DFT results

r2SCAN meta-GGA run on Ca2NBr (R-3m) finished: magnetization M = 0.00 μ_B/atom
r2SCAN meta-GGA run on Ca₃CdO₄ (calcium cadmium oxide) (C2/m) finished: formation enthalpy = -2.74 eV per atom